Relaxed structures from a DFT study of Ru on B's site in Al7BN8 (Cm)

They can include metastable forms and reference structures, such as a clean host or a free molecule. Learned potentials proposed many of the starting structures, and made any amorphous part.

A periodic cell (Al42B5N48Ru, charge -5), relaxed in DD-RSH-CAM with forces of up to 0.19 eV/Å left:
96
Lattice="9.7657 0 0.0055 4.8829 -9.1373 0.0027 -0.0177 0 -10.5579" pbc="T T T"
Al 4.997 -6.09 -10.549
N 7.986 -3.082 -10.5
Al 9.87 -3.05 -10.518
Al 4.82 -3.045 -10.544
Al 4.981 -0.022 -10.543
N 10.42 -7.612 -9.705
Al 12.273 -7.596 -9.718
Al 2.473 -4.593 -9.682
N 5.524 -1.556 -9.665
Al 7.376 -7.7 -9.606
N 5.465 -7.629 -9.646
Al 7.361 -4.589 -9.601
N 10.339 -4.612 -9.631
N 5.469 -4.548 -9.615
Al 7.375 -1.577 -9.623
N 10.341 -1.51 -9.621
Al 2.498 -1.421 -9.558
N 8.113 -7.014 -8.113
N 3.216 -2.062 -8.021
Al 4.914 -7.61 -7.854
Al 9.836 -7.532 -7.937
N 12.742 -7.533 -7.871
Al 4.953 -1.611 -7.894
N 3.001 -4.83 -7.846
Al 4.899 -4.577 -7.841
Al 9.781 -4.588 -7.848
N 7.859 -1.634 -7.767
Al 9.807 -1.532 -7.833
N 7.88 -4.302 -7.744
Ru 7.756 -9.107 -7.3
B 12.223 -6.123 -7.074
N 5.47 -9.136 -7.037
N 10.256 -9.134 -7.005
Al 12.203 -9.112 -6.96
N 5.507 -6.08 -6.969
N 10.597 -6.086 -7.024
N 5.729 -3.063 -6.974
N 10.4 -3.079 -6.983
B 7.331 -3.021 -6.991
Al 7.344 -5.952 -6.944
Al 2.477 -3.241 -6.941
N 12.723 -6.127 -5.601
N 7.886 -3.025 -5.364
Al 9.919 -6.105 -5.261
Al 9.777 -3.065 -5.255
Al 0.11 -0.003 -5.277
Al 9.743 -9.136 -5.174
N 12.841 -9.1 -5.212
Al 4.812 -6.101 -5.227
N 8.02 -6.065 -5.227
N 3.116 -3.142 -5.197
Al 4.993 -3.056 -5.243
N 3.111 -0.025 -4.767
N 5.493 -7.609 -4.358
N 5.519 -4.584 -4.353
Al 7.375 -7.56 -4.293
N 10.429 -7.613 -4.338
Al 12.326 -7.51 -4.268
Al 2.561 -4.72 -4.256
Al 7.387 -4.576 -4.335
N 10.4 -4.564 -4.344
Al 2.488 -1.627 -4.275
N 10.354 -1.561 -4.338
N 5.528 -1.54 -4.335
Al 7.386 -1.479 -4.334
Al 4.861 -7.574 -2.597
Al 9.854 -7.608 -2.576
Al 4.857 -4.62 -2.593
Al 9.871 -4.577 -2.566
Al 4.919 -1.573 -2.569
Al 9.821 -1.507 -2.556
N 7.924 -7.394 -2.47
N 7.946 -4.672 -2.518
N 7.913 -1.468 -2.488
N 12.751 -7.97 -2.397
N 2.973 -4.252 -2.397
N 3.009 -1.68 -2.447
Al 12.338 -6.1 -1.884
Al 7.381 -9.105 -1.768
N 5.535 -9.11 -1.735
N 5.727 -6.087 -1.723
B 7.366 -6.095 -1.689
N 10.456 -6.096 -1.718
N 5.523 -3.091 -1.705
Al 7.364 -3.09 -1.675
B 2.479 -2.994 -1.654
N 10.536 -3.023 -1.704
N 5.682 -0.055 -1.731
B 7.338 -0.082 -1.694
N 7.857 -6.076 -0.177
N 8.03 -9.133 -0.071
N 2.947 -3.014 -0.115
N 7.888 -0.064 -0.094
Al 9.75 -6.116 -0.013
N 12.905 -6.087 -0.049
Al 0.017 -0.006 -0.002

A periodic cell (Al42B5N48Ru, charge -5, net moment 2 μB), relaxed in DD-RSH-CAM with forces of up to 0.11 eV/Å left:
96
Lattice="9.7657 0 0.0055 4.8829 -9.1373 0.0027 -0.0177 0 -10.5579" pbc="T T T"
N 7.982 -3.087 -10.512
Al 9.862 -3.06 -10.53
Al 4.819 -3.033 -10.533
Al 4.991 -0.021 -10.544
N 5.441 -7.619 -9.663
N 10.426 -7.619 -9.698
Al 12.274 -7.589 -9.721
Al 2.473 -4.591 -9.692
N 5.529 -1.548 -9.661
Al 7.346 -7.711 -9.595
Al 7.36 -4.585 -9.619
N 10.342 -4.613 -9.636
N 5.472 -4.544 -9.622
Al 7.375 -1.583 -9.626
N 10.319 -1.52 -9.636
Al 2.468 -1.419 -9.558
N 8.155 -7.104 -8.094
N 3.255 -1.978 -8.014
Al 4.891 -7.594 -7.872
Al 9.897 -7.578 -7.903
N 12.739 -7.49 -7.882
N 3.01 -4.801 -7.854
Al 9.8 -4.587 -7.853
Al 5.005 -1.561 -7.866
Al 4.912 -4.576 -7.847
N 7.893 -4.33 -7.76
N 7.853 -1.68 -7.778
Al 9.777 -1.553 -7.85
Ru 7.475 -9.098 -7.303
B 12.229 -6.106 -7.075
N 10.424 -9.133 -6.971
N 5.529 -6.086 -6.982
N 10.603 -6.075 -7.022
Al 7.371 -5.974 -6.968
Al 2.502 -3.206 -6.965
N 5.733 -3.073 -6.978
N 10.419 -3.071 -6.991
B 7.333 -3.036 -7.011
N 0.304 -0.003 -6.999
Al 12.331 -9.112 -6.94
N 12.738 -6.119 -5.605
N 7.897 -3.032 -5.363
Al 9.923 -6.1 -5.262
Al 9.79 -3.058 -5.259
Al 9.796 -9.133 -5.196
Al 4.826 -6.11 -5.239
N 8.021 -6.081 -5.237
N 3.12 -3.125 -5.211
Al 4.999 -3.06 -5.245
Al 0.053 -0.003 -5.221
N 12.822 -9.099 -5.148
N 3.13 -0.023 -4.86
N 5.517 -4.592 -4.357
N 5.502 -7.61 -4.347
Al 7.385 -7.575 -4.292
N 10.423 -7.6 -4.326
Al 12.319 -7.499 -4.251
Al 2.563 -4.712 -4.269
Al 7.389 -4.585 -4.346
N 10.401 -4.56 -4.346
Al 2.502 -1.61 -4.281
N 10.367 -1.558 -4.33
N 5.521 -1.55 -4.326
Al 7.376 -1.492 -4.32
Al 4.863 -7.579 -2.587
Al 9.856 -7.607 -2.568
Al 4.862 -4.615 -2.594
Al 9.868 -4.577 -2.569
Al 4.923 -1.573 -2.564
Al 9.822 -1.511 -2.552
N 7.925 -7.413 -2.468
N 7.944 -4.68 -2.525
N 3.013 -1.664 -2.451
N 7.914 -1.473 -2.479
N 12.754 -7.965 -2.382
N 2.981 -4.246 -2.407
Al 12.331 -6.093 -1.885
N 5.54 -9.114 -1.729
Al 7.385 -9.108 -1.739
N 5.723 -6.088 -1.726
B 7.363 -6.106 -1.687
N 10.448 -6.092 -1.712
N 5.52 -3.092 -1.699
Al 7.361 -3.097 -1.682
B 2.488 -2.994 -1.661
N 10.536 -3.025 -1.709
N 5.682 -0.053 -1.733
B 7.344 -0.076 -1.691
N 7.85 -6.086 -0.174
N 12.9 -6.077 -0.056
N 2.943 -3.007 -0.117
N 7.884 -0.065 -0.09
N 8.039 -9.135 -0.045
Al 5.004 -6.079 0
Al 9.748 -6.127 -0.001
Al 0.003 -0.007 -0.003
